Simulation summary

| Crystal | System | Method | Remark | Binding energy offset of the aluminum 2p3/2 photoemission peak from the substrate's own peak [eV] |
|---|---|---|---|---|
| amorphous Al2O3 with 7.2 OH per nm² | surface Al atom (bonded to 4 O, and to F of the adsorbate; 1.1 Å below the adsorbate-free surface's top heavy atom) beside reacted HF (split into F (on Al) and H (on O)), coverage 0.90 per nm² | PBEsol ΔSCF on r2SCAN+rVV10 geometries | its lab check passed, but had no case like this; one small patch, and a learned potential made the glass; the surface is metastable, as it has a lower form; other products may be lower | 0.77 |
| bare AlN(10-10) | surface Al atom (bonded to 3 N, and to Cl of the adsorbate; level with the adsorbate-free surface's top heavy atom; Al-N 1.85 to 1.91 Å, Al-adsorbate Cl 2.34 Å; one of 2 alike) beside reacted AlCl3 (split into AlCl2 (on Al and N) and Cl (on Al)), coverage 1.08 per nm² | PBEsol ΔSCF on r2SCAN+rVV10 geometries | its lab check passed, but had no case like this; other products may be lower | 1.16 |
| pristine RuAl(110) | surface Al atom (bonded to 6 Ru and 4 Al, and to Ga of the adsorbate; 0.1 Å below the adsorbate-free surface's top heavy atom; one of 2 alike) beside reacted GaEt3 (split into C2H5Ga (on Al and Ru) and 2 × C2H5 (on Ru)), θ = 1.00 nm⁻² | PBEsol ΔSCF on r2SCAN+rVV10 geometries | its lab check passed, but had no case like this; other products may be lower | 0.71 |